compound, space group, case, expt., functional, remark, result
TaMo8, "I4/mmm, no. 139", -, -, DFT-r2SCAN, without LO-TO splitting, highest zone-center phonon 279 cm-1
InGaAsSb, P4mm, +0.75% biaxial strain in the (001) plane, -, optPBE-vdW, -, volume 27.8 Å³/atom
α-Ti, "P6_3/mmc, no. 194", uniaxial strain ε = +0.5% along [11-20], -, DFT-HSE06, -, "density of states within about 0.2 eV of the Fermi level 0.566 states/eV per atom; mean Fermi velocity 4.206 10⁵ m/s; energy relative to the unstrained cell 0.220 meV/atom; uniaxial stress, positive in tension 0.718 GPa"
Na2PbCdCl6, "R3, no. 146", uniaxial strain ε = +1.5% along [1-100], -, DFT-PBEsol, -, static dielectric constant 10.5
Si7C, Pmm2, -1.2% uniaxial strain along [010], -, WC, -, computed band gap 0.00 eV
pyrite-type MgF2, -, pressurized to 2 GPa, MgF2 (P42/mnm) at ambient pressure: band gap 12.0 eV, DFT-HSE06, -, computed band gap 9.57 eV
La2Al2Se3S, "Pm, no. 6", -, -, DFT-r2SCAN, -, electron effective mass 0.59 m_e
Cd4SnSiO8, "I-4, no. 82", -, -, DFT-r2SCAN, -, hole mass (harmonic mean over directions) 2.203 m_e
Lu2GeMoO8, I-4, -, -, DFT-PBEsol, -, lowest optical phonon at the zone centre (negative if imaginary) 93.07 cm⁻¹; mean electronic relative permittivity 5.045; long-wavelength refractive index (mean over directions) 2.246; birefringence (extraordinary less ordinary index) -0.105
CuAlSiSe4, "I-4, no. 82", -, -, DFT-PBEsol, -, static dielectric constant 9.8
Zn2SnTeSe3, "Cm, no. 8", -, -, DFT-r2SCAN, doubtful, electron effective mass 0.13 m_e
Ca3Al2Te6, "R3, no. 146", "(0001)-plane biaxial strain: -3%, cell clamped out of plane", -, DFT-PBEsol, -, "energy relative to the unstrained cell 11.98 meV/atom; mean in-plane stress, positive in tension -1.879 GPa"
HfAu2Mg, "P4/mmm, no. 123", -, -, SevenNet-l3i5 (machine-learned potential), -, formation energy -0.57 eV/atom
Sr4AsSe2I, "P2/m, no. 10", -, -, MS2, doubtful: it includes the strain energy of another functional's geometry, formation energy -1.84 eV/atom
Na2AgCl3, "Immm, no. 71", -, -, DFT-r2SCAN, doubtful, hole mass (harmonic mean over directions) 1.476 m_e
ReFe4, I4/mmm, -, -, PET-OMat-S (machine-learned potential), -, lowest optical phonon at the zone centre (negative if imaginary) 135.8 cm⁻¹
CdIn2SiN4, "I-42m, no. 121", pressurized to 15 GPa, -, DFT-HSE06, -, computed band gap 1.93 eV
WMoSe2S2, P1, -, -, PET-OMat-S+D3(BJ) (machine-learned potential), -, bulk modulus 56 GPa
TeSe3O8, "Ama2, no. 40", uniaxial strain ε = -2% along [010], -, r2SCAN+rVV10+SOC, -, "energy relative to the unstrained cell 0.571 meV/atom; uniaxial stress, positive in tension -0.629 GPa"
CrRu3, "Pm-3m, no. 221", -, -, DFT (LDA), -, density of states within about 0.4 eV of the Fermi level 1.188 states/eV per atom
RbBrF2, "P6_3/mmc, no. 194", (0001) in-plane biaxial strain of -2%, -, HISS, without LO-TO splitting, highest zone-center phonon 522 cm-1
VWCr2, "Fm-3m, no. 225", -, -, RPA@r2SCAN, -, formation energy -0.03 eV/atom
YPb2, Cmcm, -, -, DFT-r2SCAN, -, density of states within about 0.2 eV of the Fermi level 0.446 states/eV per atom
CdI2-type VI2, "P-3m1, no. 164", uniaxial strain ε = +1.5% along [1-100], -, GAM, -, largest spin moment on one atom 2.806 μB